crystal	space group	system	method	remark	result	expt.
AlFe4Si2V	No. 166	vanadium-site Mo, 1 in every 4 substituted	LDA	doubtful: it includes the strain energy of another functional's geometry	ΔE_sub 1.72 eV	-
A15 GeNb3	-	Nb-site Re, 1 in every 24 substituted	optB88-vdW	-	mean density of states in a window of roughly ±0.4 eV centred on EF 1.025 states/eV per atom	-
Sr3CuPtO6	C2/c	-	r²SCAN+rVV10	not the ground state	largest local spin magnetic moment μ_spin 0.634 Bohr magnetons	-
NSnY2 (10-10) surface	No. 194	film 15.1 angstroms in thickness	HSE06	-	mean density of states in a window of roughly ±0.2 eV centred on EF 0.378 states/eV per atom	-
CuO4Sr	No. 2	-	r2SCAN	-	volume 13.0 Å³/atom	-
IrNiO6Sr2 (100) surface	No. 87	film 8.2 angstroms in thickness	LDA	doubtful: it includes the strain energy of another functional's geometry	surface energy per unit area 1.45 J/m^2	-
AlGa3Pt2Sc2	No. 8	-	v2-sregTM	-	mean density of states in a window of roughly ±0.2 eV centred on EF 0.377 states/eV per atom	-
BaZnO2	Pna21	(010) surface, 11.0 Å film	PBEsol	-	E_vac − E_VBM 3.76 eV	-
AlGaInP3	No. 4	-	DSH	-	calculated largest Eg near the Fermi energy 2.458 eV; calculated energy gap between occupied and unoccupied states 2.458 eV	-
Nb2Ta (010) surface	No. 65	film 13.9 angstroms in thickness	HSE06	-	calculated VBM–CBM gap 0.00 eV	-
Al4HfZr	No. 216	neutral vacant Zr site, periodic cell with 24 atoms	r2SCAN	-	mean density of states in a window of roughly ±0.4 eV centred on EF 0.375 states/eV per atom	-
Ir8SiO15	R3	close pair	PBEsol	-	unit-cell parameter a 14.21 Å; c-axis length 8.277 Å; shortest Si–Si distance 2.476 Å	-
NiCl2	P63mc	Te substituting for Cl (site 2 of 2), 1 in 16	rVV10	-	calculated largest Eg near the Fermi energy 0.335 eV; calculated energy gap between occupied and unoccupied states 0.000 eV	undoped NiCl2 (R-3m): band gap = 4.7 eV
Rh5Zn (101) surface	No. 123	film 13.1 angstroms in thickness	EV93	-	mean density of states in a window of roughly ±0.2 eV centred on EF 1.446 states/eV per atom	-
Cl2CsFHg (010) surface	No. 11	film 6.7 angstroms in thickness	LDA	doubtful: the cells may differ in a second way, such as a distortion that only some of them made, so their differences needn't come from the stated change	calculated VBM–CBM gap 2.85 eV	-
Mg4PdZn2	R-3m	Mn substituting for Mg (7-fold site), 1 in 16	r²SCAN+rVV10	-	mean density of states in a window of roughly ±0.4 eV centred on EF 0.326 states/eV per atom; spin polarisation in the vicinity of the Fermi level -7.44 %; net spin magnetic moment per cell 4.186 Bohr magnetons; largest local spin magnetic moment μ_spin 4.188 Bohr magnetons	-